{"compound": "wurtzite AlN with Sc on 33.3% of the cation sites", "system": "(0001) film at 0% biaxial strain, one quasi-random Al32Sc16N48 cell", "method": "DFT-LDA", "remark": "the same calculation in r2SCAN+rVV10 missed its lab check", "k_t^2 [%]": 26.5}
{"compound": "B-substituted wurtzite AlN (4.17% cation-site substitution)", "system": "cell and ions relaxed to zero stress, single Al46B2N48 SQS cell", "method": "DFT-LDA", "remark": "the same calculation in r2SCAN+rVV10 missed its lab check", "k_t^2 [%]": 7.5}